{"compound": "CaIn2Te3", "space_group": "Immm", "method": "r²SCAN+rVV10", "formation energy [eV/atom]": -0.8}
{"compound": "Ni2ZnGe2", "space_group": "P-3m1", "method": "r2SCAN meta-GGA", "formation energy [eV/atom]": -0.2}